one K adatom on unsupported monolayer 1H-MoS2 with both S sites of one vertical column occupied by O, saddle-point geometry for through-sheet diffusion by r²SCAN+rVV10 -> shortest K-S distance 2.98 Å, sheet distortion energy (E_dist) 7.26 eV